| formula | case | theory | remark | log10 of the association constant at 25 °C |
|---|---|---|---|---|
| aqueous complexation [Fe(C6H4O2)2(H2O)2]⁻ + C6H4O2²⁻ = [Fe(C6H4O2)3]³⁻ + 2 H2O | ligand, in any protonation state: catecholate | LC-ωPBE-D3(BJ)/SMD//B3LYP-D4 with no outer waters | the same calculation in ωB97M-V/SMD missed its lab check; the method's mean absolute error on like measurements is 10.4 log units | 20.1 |
| aqueous complexation of [Co(H2O)6]²⁺ by C6H6NO6³⁻ yielding [Co(C6H6NO6)(H2O)2]⁻ plus 4 H2O | ligand, in any protonation state: nitrilotriacetate | PBE0-D3(BJ)/SMD//B3LYP-D4 with 12 explicit outer waters | the same calculation in ωB97M-V/SMD missed its lab check; the method's mean absolute error on like measurements is 3.3 log units | 20.3 |
| ligand exchange [Co(H2O)6]³⁺ + Br⁻ → [CoBr(H2O)5]²⁺ + H2O in water | - | ωB97M-V/C-PCM//B3LYP-D4 with no outer waters | the same calculation in ωB97M-V/SMD missed its lab check; a species may have a lower form | 16.3 |